First-principles data

Al2NP (space group R-3m), Se substituting for P, 1 in 7
functional: PBE+D3(BJ)
density of states within about 0.4 eV of the Fermi energy: 0.193 states/eV per atom